Simulation summary

sapphire (alumina), oxygen–oxygen defect pair (O_i–O_i), charge +2, spin 1, about C1 symmetry, nucleus: Al with 6 O at 1.83 to 2.00 Å, 1.86 Å from the atom with the most spin by r2SCAN on HSE06 geometries => quadrupole coupling eQVzz/h of ²⁷Al -3.05 MHz, net spin on the atom (in its Voronoi cell) -0.005 electrons
wurtzite aluminum nitride (space group No. 186), interstitial carbon (C_i), charge +3, spin 1/2, about C3v symmetry, nucleus: Al with 4 N at 1.86 to 2.01 Å, 2.45 Å from the atom with the most spin, mean of 3 alike by r2SCAN on HSE06 geometries (remark: this charge is never the stable one; a lower, rearranged state exists) => quadrupole coupling eQVzz/h of ²⁷Al 13.6 MHz, net spin on the atom (in its Voronoi cell) 0.017 electrons